[r²SCAN+rVV10] NbS₃-I in No. 2: centroid of the Nb-projected phonon DOS = 223 cm-1, centroid of the S-projected phonon DOS = 282 cm-1
[r2SCAN] MgZnPtO4 in Imma, at 600 K: κL along a = 12 W/mK, κL,b = 20 W/mK, lattice thermal conductivity along the c axis = 12 W/mK
[r2SCAN] Pr₄NS₃Cl₃ in No. 186: wavenumber ν̃ of the most intense IR line = 505 cm-1, intensity of the strongest infrared line = 1659 km/mol, ΣI_IR = 6708 km/mol, highest LO frequency of the IR-active modes = 541 cm-1
[r²SCAN+U] PbFeO(BO3) in Pnma: upper limit of the phonon spectrum = 1301 cm-1, average phonon frequency = 441 cm-1, Debye temperature from the mean lattice vibrational frequency = 846 K, widest phononic band gap = 255 cm-1, zero-point energy (ZPE) = 82.1 meV per atom, mass-specific isochoric heat capacity at 298 K = 0.360 J/g·K
[HSE06 with spin–orbit coupling] half-Heusler ZrNiGe in No. 216: intrinsic carrier concentration ni at T = 600 K = 6.1e+16 per cm³, intrinsic carrier concentration ni at T = 900 K = 1.6e+18 per cm³
[HSE06 with spin–orbit coupling] InGa₂Sb₃ in No. 9: σ/τ (undoped, 300 K) = 0.00032 ×10¹⁸ per Ω m s, σ/τ (undoped, 600 K) = 0.043 ×10¹⁸ per Ω m s, σ/τ (undoped, 900 K) = 0.27 ×10¹⁸ per Ω m s
[r²SCAN+rVV10] Rb₃Sc₃ThTe₈ in No. 166, temp. 300 K: phonon frequency at 50% of cumulative κ_lat (grain size 100 nm) = 43 cm-1, phonon frequency at 90% of cumulative κ_lat (grain size 100 nm) = 137 cm-1
[r²SCAN and r²SCAN+rVV10] BaAsSe₂ in No. 5 (remark: signs depend on the cell's orientation): electronic contribution to the Pockels coefficient r41 = -1.18 pm/V, electronic contribution to the Pockels coefficient r22 = -0.37 pm/V, electronic contribution to the Pockels coefficient r61 = 3.39 pm/V, electronic contribution to the Pockels coefficient r52 = -0.76 pm/V, electronic contribution to the Pockels coefficient r43 = 0.01 pm/V, electronic contribution to the Pockels coefficient r32 = -0.03 pm/V